crystal; symmetry; system; method; remark; result
perovskite CaTiO3 with 2 Sn for Ti in 8 formula units; -; one quasi-random cell, stress-free, space group P21, pseudocubic axes a ≤ b ≤ c, single domain at 0 K and fixed strain; r²SCAN+rVV10 with PBEsol's Born charges and ε∞; "this method missed its lab check; a very soft mode makes the permittivity uncertain along one axis; functionals disagree over twofold along one direction; r2SCAN+rVV10 overestimates undoped CaTiO3's permittivity"; "avg. static dielectric constant κ 234; static εr (E ∥ a) 113; static permittivity εb 439; static k value in the c direction 151"
S substituting for Ni at the coincidence interface of NiAl(110) with two sheets of graphene; -; one solute atom per 1.04 nm², matched at 9:20 surface cells, rotated by 30°, graphene strained by 0.8% and -1.2%; r²SCAN+rVV10; "the same calculation in r2SCAN missed its lab check; an idealized interface, with no sites tried inside the graphene"; "change in ideal work of separation per segregant atom, Rice-Wang thermodynamic model, segregant on the NiAl fracture surface (negative if embrittling) -0.41 eV; change in work of separation per unit area, solute on the NiAl fracture surface -0.06 J/m2"
H-Si(111) surface with each top Si atom singly terminated; -; etch step (*Si)GeHCl2 → *SiH + GeCl2(g) (GeCl2 leaving), 1.15 nm² cell; HSE06-D3(BJ)//r²SCAN+rVV10; not checked against measurements; reaction energy (to the adsorbed products, before desorption) 0.59 eV
one W atom on free-standing graphene with a divacancy rebuilt as three pentagons and three heptagons; -; where it lands; r²SCAN+rVV10; this method missed its lab check; atom-to-midplane distance of the sheet 1.01 angstrom
gaseous GaMe3(CO)⁻; -; doublet, anion of: carbonyltrimethylgallium; ωB97X-D3(BJ); -; ZPE correction 3.046 eV
dissociation step *SiH(CH₃)₃ → *SiH(CH₃)₂ + *CH₃ on the (111) facet of Ir; -; -; optB88-vdW//rev-vdW-DF2; "the same calculation in rev-vdW-DF2 missed its lab check; it probably has a faster way to split"; "transition-state energy relative to the adsorbed reactant 1.06 eV; Ea,app (from the gas-phase reactant) 0.52 eV"
the reaction HCO* → CO* + H* on N-terminated ε-TaN(10-11); -; -; rev-vdW-DF2; "this method missed its lab check; the saddle has no imaginary mode on a rigid slab; the barrier may be too low, as DFT didn't follow the whole path"; transition-state energy relative to the adsorbed reactant 1.45 eV
CHNH₂* ⟶ CNH₂* + H* at the Si-terminated (011) facet of RhSi (MnP structure type, lattice constants b < a < c); -; -; r²SCAN+rVV10//rev-vdW-DF2; the same calculation in rev-vdW-DF2 missed its lab check; transition-state energy relative to the adsorbed reactant 1.59 eV
adsorbed HCOOH on Ru(0001) with preadsorbed O at 11.8 atoms/nm²; -; 1.02 nm² cell; rev-vdW-DF2; -; "nearest-neighbour O_ads–Ru_surf distance 2.15 angstrom; d_max(O-C) within the adsorbate 1.31 angstrom; carbon–hydrogen bond length in the adsorbate 1.10 angstrom; oxygen–hydrogen bond length in the adsorbate 0.99 angstrom"
surface reaction CH₃N(CH)CH₂_ads → CH₃N(CH)CH_ads + H_ads on single-crystal Mo(110); -; -; rev-vdW-DF2; this method missed its lab check; transition-state energy relative to the adsorbed reactant 0.49 eV
W2C; P-31m; interstitial H, another low site, H next to 6 W and 2 C, 2.10 Å from the nearest ideal W site; r2SCAN; -; "shortest H-W interatomic distance 2.12 angstrom; shortest H-C interatomic distance 2.42 angstrom"
TiSi2; Fddd; free-standing 1.7 nm thick (001) film, with a the shortest axis and c the longest, 8 atomic layers; r2SCAN; -; N(EF) 0.435 states/(eV atom)
Al(N(CH₃)₂)3Cl* → Al(N(CH₃)₂)2Cl* + N(CH₃)₂* on the Al-terminated Al₃Ta(110) surface; -; -; RPBE//rev-vdW-DF2; this method puts whole depositions too far uphill; reaction energy with each species adsorbed separately -1.22 eV
InGaZnO₄ (amorphous, low density, 5.53 g/cm³); -; "O atom (bonded to 3 In and 1 Zn; 3.71 Å from the defect) at an O vacancy (charge +2; the missing O was bonded to 2 Ga and 3 Zn; nearest metals Zn at 2.1 Å, Ga at 2.2 Å, Zn at 2.4 Å, Zn at 2.4 Å and Ga at 2.8 Å)"; HSE06 on r²SCAN geometries; "such values missed their lab check; a learned potential made the glass; includes a lasting rearrangement of the glass; the sign means little, as η is near 1"; ¹⁷O quadrupole coupling C_Q (eQV_zz/h) 3.48 MHz
the aqueous cleavage of the Si-O bond of Si(OH)3-OSi(OH)3 (a cluster model of SiO2) by F⁻; -; 1 further explicit water, etchant at 1 mol/L, associative path; PBE0-D3(BJ)/SMD//B3LYP-D4; "this method missed its lab check; the change with temperature is unreliable; with so few waters the separated reactants lie too high, so the etchant seems too reactive"; decadic logarithm of the Eyring–Polanyi rate per bond in s⁻¹ at 80 °C with etchant at 1 mol dm⁻³ 5.1
amorphous HfO2 with 6.7 OH per nm²; -; reaction HfI4 → HfI3* + I*, 1.19 nm² cell; r²SCAN+rVV10; one patch of a glass that a learned potential made; "dTS(Hf–O) of the bond formed in the reaction 2.03 angstrom; dTS(I–Hf) of the bond formed in the reaction 3.23 angstrom; dTS(Hf–I) of the bond cleaved in the reaction 4.05 angstrom; lower bound on the imaginary frequency of the transition state 36 cm^-1"